Simulation summary

Compound & Space group & System & Theory & Remark & Reduction in lattice thermal conductivity at 300 K [%] & Increase in thermal resistivity at 300 K [m K/kW] \\
\hline
3C-SiC & F-43m & Hf on C's site, charge +2, Hf relaxed off the site, like an interstitial beside a vacancy, no free-carrier scattering, 1e20 defects/cm³ & PBEsol (partly with r²SCAN force constants) + T-matrix and Boltzmann transport & the same calculation in r2SCAN missed its lab check on dopants that give free carriers; the defect's scattering is probably a little low; may not be converged in the phonon mesh; from a small supercell, whose images affect the defect strongly & 78 & 7.3 \\